{"formula": "TiN (100), bare", "case": "reaction Ru(tmm)(CO)3 → Ru(tmm)(CO)2* + CO* (Ru(tmm)(CO)3 = tricarbonyl(trimethylenemethane)ruthenium) at a full inhibitor layer of trichloro(propyl)silane (bound by Si(nPr)Cl3 → SiC3H7Cl2* + Cl*; 1.7 per nm²), A = 1.78 nm², P = 10 Pa", "xc": "transition-state theory on rev-vdW-DF2//r²SCAN+rVV10", "remark": "not checked against measurements; from a constrained structure, not a true saddle; with estimated vibrations", "Arrhenius activation energy for reaction from the adsorbed state (250 °C) [eV]": 1.58, "decadic logarithm of the rate coefficient in s⁻¹ for reaction out of the adsorbed state at 250 °C": -2.1, "log10(k_rev/s⁻¹) at 250 °C": 1.9, "base-10 logarithm of the per-site forward rate in s⁻¹ at 250 °C, assuming no reverse reaction": -8.6}
{"formula": "gas-phase reaction ZnMe(nPr) → ZnHMe + propene", "xc": "PBE0-D3(BJ)", "remark": "not checked against measurements", "Δ‡H at 298 K (one step) [kJ/mol]": 179.3, "Δ‡S (one step, 298 K, 1 bar) [J/(mol K)]": -6}